We ran DFT (r2SCAN) on Cu incorporated on the La sublattice (Cu(La)) in A-type La2O3 and found that its distance from the Cu atom to its nearest neighbour, O (charge -4) is 2.20 Å and its displacement of the Cu atom from the lattice site (charge -4) is 1.70 Å.